We ran DFT (PBEsol) on rhombohedral B₄C (remark: of the electrons alone, at long wavelengths) and found that its refractive index n is 2.90 and its linear birefringence is 0.292. Experiment gives it a refractive index of 3.231 (trigonal, at 589 nm). When chalcopyrite ZnSiP₂ in I4̄2d (geometry optimized with r2SCAN) is calculated with DFT (PBEsol) (remark: on the structure from r²SCAN, of the electrons alone, at long wavelengths), the refractive index n is 3.29 and the linear birefringence is 0.0190. Experimentally, ZnSiP2 (I-42d) has a refractive index of 3.31 (at 600 nm, in the basal plane, 300 K) and a size of the birefringence of 0.0065 (at 2066 nm, 77 K). We ran r2SCAN+rVV10 with independent particles and r2SCAN+rVV10's gap, at 589 nm on rock-salt KI (structure from r2SCAN with the rVV10 vdW correction) and found that its refractive index n is 1.80 and its linear birefringence is 0.000. In the lab, it shows a refractive index of 1.68 (rocksalt, single crystal). When ZnBi₂B₂O₇ in Pba2 is calculated with HSE06+D3 (remark: of the electrons alone, at long wavelengths), the refractive index n is 2.02 and the linear birefringence is 0.0640. We ran HSE06+D3 on rock-salt CaO in Fm-3m (remark: of the electrons alone, at long wavelengths) and found that its refractive index n is 1.83 and its linear birefringence is 0.000. As measured, it has a refractive index of 1.84 (lime, cubic, at 589 nm). When orthorhombic perovskite GaLaO₃ is calculated with HSE06 hybrid DFT (remark: of the electrons alone, at long wavelengths), the refractive index n is 2.09 and the linear birefringence is 0.0286. When NaBrO₃ in P2₁3 is calculated with RPBE (remark: of the electrons alone, at long wavelengths), the refractive index n is 1.57 and the linear birefringence is 0.000. As measured, it has a refractive index of 1.617 (single crystal, at 589 nm, 298 K). When Mo₂K₂O₇ in P1̄ is calculated with DFT (PBE) (remark: of the electrons alone, at long wavelengths), the refractive index n is 1.77 and the linear birefringence is 0.232. When CaTa2O6 in Pnma is calculated with revPBE+D3 (remark: of the electrons alone, at long wavelengths), the refractive index n is 2.21 and the linear birefringence is 0.210. When B1 RbI is calculated with HSE06+D3 (remark: of the electrons alone, at long wavelengths), the refractive index n is 1.65 and the linear birefringence is 0.000. When it is measured, the refractive index is 1.647 (single crystal, at 589 nm, 298 K). When fergusonite NbLaO₄ in C2/c is calculated with DFT (PBEsol) (remark: of the electrons alone, at long wavelengths), the refractive index n is 2.22 and the linear birefringence is 0.120. When it is measured, the refractive index is 2.187 (fergusonite, single crystal, greatest principal value). We ran HSE06 hybrid DFT on BaCuB2O5 in C2 (remark: of the electrons alone, at long wavelengths) and found that its refractive index n is 1.70 and its linear birefringence is 0.180. We ran r2SCAN meta-GGA on TaYSr₂O₆ in P2₁/c (geometry optimized at the r²SCAN-D4 level) (remark: of the electrons alone, at long wavelengths) and found that its refractive index n is 2.01 and its linear birefringence is 0.0103. We ran HSEsol on double perovskite WCoBa₂O₆ (remark: of the electrons alone, at long wavelengths) and found that its refractive index n is 2.15 and its linear birefringence is 0.000. When double perovskite Ba2MgWO6 in Fm-3m (on the r2SCAN+rVV10 structure) is calculated with r2SCAN meta-GGA (remark: of the electrons alone, at long wavelengths), the refractive index n is 2.06 and the linear birefringence is 0.000. When spinel CdCr2O4 in Fd-3m (on the r2SCAN+U structure) is calculated with DFT (PBEsol) (remark: on the structure from r²SCAN+U, of the electrons alone, at long wavelengths), the refractive index n is 2.56 and the linear birefringence is 0.000. When Gd-211 (CuGd₂BaO₅) is calculated with DFT (PBE) (remark: of the electrons alone, at long wavelengths), the refractive index n is 2.59 and the linear birefringence is 0.476. When V₂CaO₆ in C2/m is calculated with HSE06 hybrid DFT (remark: it relaxed far from the starting structure; of the electrons alone, at long wavelengths), the refractive index n is 1.81 and the linear birefringence is 0.183. When beta-Mo₂Bi₂O₉ is calculated with r2SCANh (remark: of the electrons alone, at long wavelengths), the refractive index n is 2.16 and the linear birefringence is 0.0404. When HfPbO₃ in Pbam is calculated with r2SCAN meta-GGA (remark: of the electrons alone, at long wavelengths), the refractive index n is 2.35 and the linear birefringence is 0.0423. We ran r2SCAN+D3 on ZnLa₂BaO₅ in I4/mcm (remark: of the electrons alone, at long wavelengths) and found that its refractive index n is 2.11 and its linear birefringence is 0.0296. When Ni₃B₂O₆ in Pnnm is calculated with RPBE (remark: of the electrons alone, at long wavelengths), the refractive index n is 2.45 and the linear birefringence is 0.119. We ran r2SCAN meta-GGA on scheelite-type MoSrO₄ (geometry optimized at the r²SCAN-D4 level) (remark: of the electrons alone, at long wavelengths) and found that its refractive index n is 1.87 and its linear birefringence is 0.00236. Measurements on it find a refractive index of 1.94 (scheelite, single crystal). When NaCl-type YbS is calculated with HSE06+D3 (remark: of the electrons alone, at long wavelengths), the refractive index n is 2.69 and the linear birefringence is 0.000.